First-principles data

According to PBEsol ΔSCF on r2SCAN+rVV10 geometries, a surface Al atom (bonded to F and 4 O, and to O of the adsorbate; 1.7 Å below the adsorbate-free surface's top heavy atom) beside intact adsorbed iPrOH on non-crystalline Al2O3 carrying 7.2 fluorine atoms per nm² of surface (coverage 0.90 per nm²) (remark: its lab check passed, but had no case like this; one small patch, and a learned potential made the glass; the surface is metastable, as it has a lower form) has a core-level Al 2p3/2 binding-energy shift (relative to the substrate's own line) of 0.60 eV.